diamond cubic Si (space group Fd-3m, No. 227), Ag_Si center, charge -1, spin 1, about C3v symmetry, nucleus: Si with 4 Si at 2.35 to 2.36 Å, 3.85 Å from the atom with the most spin, mean of 6 alike | r2SCAN on HSE06 geometries (remark: the ground state is unsure; the isotropic part lacks core polarization) | Fermi-contact hyperfine coupling a for silicon-29 -6.67 MHz | axial component b of the ²⁹Si hyperfine tensor (A∥ = a + 2b) -1.66 MHz